DFT results

| formula | symmetry | system | theory | remark | result |
|---|---|---|---|---|---|
| amorphous GaZnO_x (Ga/Zn = 2/1) | - | O atom (bonded to 2 Ga and 1 Zn; 2.69 Å from the defect) at interstitial H (charge -1; as H on metal; nearest metals Ga at 1.5 Å, Ga at 2.5 Å, Ga at 2.8 Å, Ga at 3.0 Å and Ga at 3.1 Å) | DFT-r2SCAN | not checked against measurements; a learned potential made the glass; usually not the lowest form at this charge; without the cell's charged background, about 0.2 eV higher per unit of positive charge; with the core hole its sign may differ | initial-state oxygen 1s core-electron binding energy minus its mean value in the film without defects -0.21 eV; O 1s binding energy shift in the initial-state approximation, relative to the same atom without the defect -0.02 eV |
| aqueous cleavage of the Ge-O bond of Ge(GeH3)2(OH)-OGeH3 (a cluster model of germanium's native oxide) by F⁻ | - | 3 additional explicit water molecules, 1 M etchant, associative mechanism | LC-ωPBE-D3(BJ)/SMD//B3LYP-D4 | this method missed its lab check | Gibbs free energy barrier at 25 °C (largest rise from the reactants or any preceding minimum) 83.3 kJ mol⁻¹; base-10 logarithm of the per-bond Eyring rate in s⁻¹ at 25 °C and an etchant concentration of 1 mol L⁻¹ -1.8 |
| ZnO:Ce (P63mc, [Ce] = 1.2×10²¹ cm⁻³, 2.78% of Zn sites) | - | neutral dopants repeated periodically, r2SCAN lattice constants of the undoped host, site symmetry m (Cs), SOC neglected | HSE06 on r²SCAN geometries | not checked against measurements; another form is close in energy, and other methods may prefer it | height of the Fermi level above the conduction band bottom in the undoped crystal with the same free-electron density and a uniform neutralising background 1.214 eV |
| tungsten(VI) oxide (WO3) | P21/c | Ir-on-W substitution, at the chemical-potential limit giving the lowest formation energy, Δμ(Ir) = -0.66 eV, Δμ(W) = -5.96 eV (elemental references) | r²SCAN with HSE06 band edges | not checked against measurements | E_form at the VBM (q = +3) -0.64 eV; E_form at the VBM (q = +2) 0.10 eV; E_form at the VBM (q = +1) 1.20 eV; E_form at the VBM (q = 0) 2.31 eV; E_form at the VBM (q = -1) 4.02 eV; E_form at the VBM (q = -2) 6.28 eV |
| reconstructed clean monoclinic HfO2(001) in which each replaced O then gave way to 2 Cl, at 5.7 per nm² | - | recoil ejection of HfCl from the surface, HfCl kicked collectively along the outward normal, 2 Hf–O + 3 Hf–Cl bonds to the surface, Hf depth 2.26 Å below the top atom, cell area 1.06 nm², 0 K | DFT-r2SCAN | not checked against measurements | energy to remove a neutral HfCl fragment to infinity without any relaxation 17.61 eV |
| the reaction Si3H8* → SiH3SiH2SiH2* + H* on Co/Si-terminated CoSi(100) precovered with 8.5 Cl per nm² | - | 1.17 nm² cell | RPBE//rev-vdW-DF2 | the surface itself rearranges; the layer rearranges into a higher form than its reference, and a lower one may exist; it binds differently on the clean surface; the clean surface's value is doubtful | TS energy shift, covered minus clean surface, gas-referenced 3.98 eV |
| niobium metal (Nb) | Im-3m | Ca at a substitutional site | RPBE on r²SCAN geometries | not checked against measurements | E_sol(Ca) vs. bulk Ca 2.62 eV |
| disilicon dinitride oxide (Si2N2O) | Cmc21 | Mn-on-Si substitution, charge -1, spin 2, about C1 symmetry, nucleus: O with 1 Si at 1.60 Å and 1 Mn at 1.81 Å, 1.81 Å from the atom with the most spin | DFT-HSE06 | - | PAW-sphere p spin population of the atom 0.038 electrons |
| Ge at the Σ19 (116)[1-10] symmetric tilt grain boundary in bcc Mo | - | replacing Mo at the most open boundary site, coverage of one solute atom per 0.61 nm² | DFT-r2SCAN | this method missed its lab check | E_seg vs. substitutional solute in bulk Mo (E_seg < 0: segregation favored) -0.31 eV |
| amorphous In-Zn oxide (In:Zn = 1:2) | - | Zn atom (bonded to 4 O; 3.11 Å from the defect) at interstitial H (charge -1; as a hydroxyl; nearest metals Zn at 2.2 Å, Zn at 2.4 Å, Zn at 2.5 Å, Zn at 2.5 Å and Zn at 2.6 Å) | HSE06 on r²SCAN geometries | such values missed their lab check; a learned potential made the glass; it may ionize in a larger cell; metals trap two of the electrons, and in HSE06 such forms are almost never as stable as charge +1; includes a lasting rearrangement of the glass | QCC C_Q for Zn-67 41.1 MHz |
| β-Si3N4(10-10) with 4.5 NH2 and 4.5 NH per nm² | - | band of the symmetric N-H stretch of weakly hydrogen-bonded NH2 bonded to Si (one mode per cell) at the reacting site after the step N-H* + HfCl4 → N-HfCl3* + HCl, 1.3 nm² cell | DFT-PBEsol | such values missed their lab check in r2SCAN+rVV10; the product may have lower forms | harmonic wavenumber 3312 cm⁻¹ |
| Si–O bond-breaking reaction in H3PO4-assisted aqueous hydrolysis of a low-k organosilicate, modeled by the Si(CH3)3-OH cluster | - | 3 additional explicit water molecules, 1 M etchant, associative mechanism | ωB97M-V/SMD//B3LYP-D4 | this method missed its lab check | electronic energy ΔE of the prereaction complex referenced to the free reactants -33.8 kJ mol⁻¹; electronic energy of the first transition state (Si–O bond formation with hydrogen transfer) with respect to the isolated reactants 15.4 kJ mol⁻¹; ΔE_elec of the intermediate (adduct) vs. separated reactants 11.6 kJ mol⁻¹; relative electronic energy of transition state 2 (Si-O scission and H transfer, separated reactants as zero) 15.8 kJ mol⁻¹; ΔEel(separated reactants → product complex) -37.7 kJ mol⁻¹ |
| amorphous Al2O3 on an amorphous InGaZnO4 substrate | - | In atom (bonded to 1 H at 1.92 Å and 5 O at 2.06 to 2.40 Å; bonded to the added H; 6.3 Å into the amorphous InGaZnO4 from the interface) at an O vacancy with added 2 H (charge +2; 6.8 Å into the amorphous InGaZnO4 from the interface) in a stack | DFT-HSE06 | one small model of the interface; includes a wider rearrangement of the stack; atoms move off their sites | In IAO charge (ground state) 1.12 e |
| amorphous In-Ga-Zn oxide (In:Ga:Zn = 10:1:1) | - | Ga atom (neighbours O at 1.83, 1.85 and 1.87 Å; H at 1.64 Å; nearest metal Ga at 2.98 Å; 1.64 Å from the defect) at an O vacancy holding two H (charge +2; as one H on metal and a hydroxyl; the missing O was bonded to 2 Ga and 1 Zn; nearest metals Ga at 1.8 Å, Zn at 1.9 Å, Ga at 2.8 Å, Ga at 3.2 Å and In at 3.5 Å) | LAK on r²SCAN geometries | such values missed their lab check; a learned potential made the glass | nuclear quadrupole coupling constant C_Q of ⁷¹Ga -8.0 MHz; asymmetry parameter η of the electric field gradient tensor 0.53 |
| θ-Al2O3 | C2/m | F on O's site next to Mg on Al's site, charge +1, spin 1/2, on the O site with 3 Al at a mean 1.83 Å and the Al site with 6 O at a mean 1.93 Å, about C1 symmetry, nucleus: Al with 4 O at 1.73 to 1.83 Å, 1.83 Å from the atom with the most spin | PBEsol on HSE06 geometries | HSE06, which gave the structure, may spread the hole too far | aluminum-27 nuclear quadrupole coupling eQV_zz/h 8.28 MHz; atomic spin population (Voronoi partitioning) -0.002 electrons |
| Si dangling bond back-bonded to two Si and one O near the HfSiO4/Si(001) interface | - | 0.6 Å into the Si from interface 2, the lower (001) face of Si against HfSiO4, total charge 0, reaction: Si• + H2S → Si-SH + H | r²SCAN + transition-state theory with a kT/h prefactor | one path at one site in one model; the bonds that change differ from those named; the released atom ends up bonded, not free; not checked against measurements | log10 of the ZPE-corrected reverse rate constant in s⁻¹ at 125 °C 3.0; log10 of the ZPE-corrected reverse rate constant in s⁻¹ at 400 °C 7.3 |